DFT results

Compound & Symmetry & System & Functional & Smallest-magnitude principal value of the ¹⁴N hyperfine tensor [MHz] & ¹⁴N principal hyperfine coupling constant (middle by magnitude) [MHz] & Principal ¹⁴N hyperfine coupling constant of largest magnitude [MHz] & Core-polarization correction to the ¹⁴N Fermi-contact hyperfine coupling [MHz] \\
\hline
β-Si3N4 & P63/m & Cr on Si's site, charge +1, spin 1/2, about Cs symmetry, nucleus: N with 3 Si at 1.72 to 1.74 Å, 3.38 Å from the atom with the most spin, mean of 2 alike & HSE06 & -0.05 & 0.08 & -1.34 & 0.53 \\